Within r2SCAN+rVV10, initially unpassivated nickel (111) surface with sulfur adsorbed to an areal density of 19.2 atoms/nm² (0.62 nm² surface cell) (remark: a rebuilt layer, which a real surface needn't reach; from a provisional projection; its electronic state is in doubt) is found to have a back-bond strength as mean ICOHP before modification, Ni–Ni bonds that stay intact at surface Ni bonding to 1 added S of -1.02 eV and a bond-averaged ICOHP for intact back bonds from surface Ni with 1 added S to neighboring Ni, after modification of -1.02 eV.